DFT results

(110) TaVC2 surface (space group P4/mmm, tetragonal), slab thickness = 6.5 Å
functional: PBEsol
calculated band gap: 0.0 eV

Hf5ZrN8 (space group R-3m)
functional: LDA
calculated band gap: 0.7 eV

(110) vacancy-ordered double perovskite WCs2Cl6 surface, slab thickness = 3.6 Å
functional: r2SCAN
calculated band gap: 0.0 eV

In2AsP (space group P-4m2)
functional: r2SCAN
calculated band gap: 0.5 eV

FeB, (001) film, about 7 Å thick, with Ga for the outermost B
functional: LDA
calculated band gap: 0.0 eV

Pb4LiRh (space group I422, tetragonal)
functional: PBE+rVV10L
calculated band gap: 0.0 eV

AlTaO4 (space group P2/c), (001) surface, 4.9 Å film
functional: r2SCAN
calculated band gap: 3.2 eV

VSi2, (0001) film, about 8 Å thick, with W for the outermost V
functional: PW91
calculated band gap: 0.0 eV

Sb2S3 (space group C2/m)
functional: PBE+D3(BJ)
calculated band gap: 0.8 eV
experimental value: Sb2S3 (Pnma): band gap 1.63 eV (300 K, direct)

Ga2O3, (100)-oriented film, thickness ~12 Å, In replacing the outermost Ga atoms
functional: HSE06@PBE
calculated band gap: 3.9 eV

(10-11) hexagonal-diamond Ge surface, slab thickness 7.7 Å, H-passivated
functional: HSE06
calculated band gap: 1.7 eV

YScInN3 (space group Imm2), (010) surface, 4.7 Å film
functional: optB88-vdW
calculated band gap: 1.4 eV